Calculated properties

| formula | space group | theory | r2SCAN λ_ep at a hole doping of 0.05 h⁺/atom | ω_log (r2SCAN, 0.05 holes/atom) [meV] | T_c (anisotropic, r2SCAN, 0.05 holes/atom) [K] | r2SCAN T_c for p-type doping of 0.05 holes per atom [K] |
|---|---|---|---|---|---|---|
| Zn2Sn2Sb3As | #5 | DFT (r2SCAN) | 0.21 | 11.0 | 0.0 | 0.0 |